Computed values

Q: What does PET-OMAD-S (machine-learned potential) give for CdZn2HgSeTe3 [Cm]?
A: The cell volume per atom is 30 Å3/atom.

Q: What does DFT (PBEsol) give for Zn2STe [I-42d, no. 122]?
A: The static dielectric constant is 11.

Task: estimate the r2SCAN meta-GGA result for Re2SSe3 [P-3m1, no. 164].
Answer: calculated energy gap 0.0 eV

Task: estimate the PET-MAD-S 1.6 (machine-learned potential) result for KInAg2F4 [Pm, no. 6].
Answer: ΔEf -1.9 eV atom⁻¹